DFT results

[r2SCAN meta-GGA] Zr3TiNb3N8 (R-3m, #166): T_lum (film thickness 10 nm) = 63 %, width of the energy range where the principal components of Re ε differ in sign = 0.00 eV, interband ε_2 averaged over 800–2500 nm = 29
[r2SCAN meta-GGA] Y2PSe (Pmmn, #59): T_lum (film thickness 10 nm) = 80 %, width of the energy range where the principal components of Re ε differ in sign = 0.00 eV, interband ε_2 averaged over 800–2500 nm = 10